compound & space group & case & functional & remark & E_vac − E_CBM [eV] \\
\hline
lead tin selenide (Pb2SnSe3) & Cmmm & (010) facet, 9.1 Å film & hybrid DFT (HSE06) & - & 3.6 \\
palladium phosphide sulfide & Pbcn & 2D sheet, 2 layers & r2SCAN+rVV10 & - & 4.6 \\
Fr4OCl2(100) & I4/mmm & 8.7 Å film & HISS & - & 1.5 \\
manganese orthogermanate & - & thin film exposing the (010) face, about 14 Å thick & DFT (r2SCAN) & not the ground state & 3.6 \\
yttrium indium tin bromide (YInSnBr6) & P312 & (11-20) facet, 14.8 Å film & DFT-PBEsol & - & 3.3 \\
germanium(100) & P43212 & 11.9 Å film, hydrogen-capped & DFT (r2SCAN) & - & 3.8 \\
ScSbSe2Te & Cm & 2D sheet, 1 layer & mBEEF & doubtful & 4.7 \\
Sn2PtS4Se2 & - & neutral point defect V_Sn (next to 3 S and 3 Se) in a sheet, 27-atom cell & HSE12 & doubtful & 5.1 \\